{"compound": "pristine α-Al2O3(0001)", "system": "surface Al atom (bonded to 3 O, and to C of the adsorbate; 0.3 Å above the adsorbate-free surface's top heavy atom) beside reacted AlMe2(OiPr) (split into C4H10AlO (on Al and O) and CH3 (on Al)), adsorption density 0.73 nm⁻²", "method": "r²SCAN+rVV10", "remark": "other products may be lower", "min. Al-O bond distance [Å]": 1.70, "d_max(Al–O) [Å]": 1.77, "length of the Al-C bond to the adsorbed species [Å]": 2.25}
{"compound": "bixbyite In2O3", "space_group": "Ia-3", "system": "vacancy of In next to a vacancy of O, charge 0, spin 1/2, on the In site with 6 O at a mean 2.19 Å, about C1 symmetry, nucleus: In with 6 O at 2.11 to 2.22 Å, 4.66 Å from the atom with the most spin", "method": "DD-PBE0 on HSE06 geometries", "remark": "this charge is never the stable one; the isotropic part lacks core polarization", "indium-115 isotropic HFC constant [MHz]": -11.7, "axial component of the ¹¹⁵In hyperfine tensor, (A∥ − a_iso)/2 [MHz]": 0.54}
{"compound": "gaseous GaCl3(CO)", "system": "name: carbonyltrichlorogallium", "method": "r²SCAN-D4//ωB97X-D3(BJ)", "remark": "not checked against measurements", "VIE [eV]": 10.75, "adiabatic ionization energy (AIE) [eV]": 10.54, "E(neutral) − E(anion) with both at the neutral equilibrium geometry [eV]": 0.44, "adiabatic EA [eV]": 2.13, "vertical detachment energy of the anion [eV]": 3.17}
{"compound": "gas-phase dissociation Ru(allyl)Cl(CO) → Ru(allyl)(CO) + Cl", "method": "PBE0-D3(BJ)//ωB97X-D3(BJ)", "remark": "not checked against measurements", "D_0 [eV]": 3.97}